- Au2YLaGe2 (No. 44): DFT-PBEsol (remark: doubtful: the cell and its end members may not have kept one structure) ΔE_mix vs. P63/mmc LaAuGe and P63/mmc YAuGe 12.86 meV per atom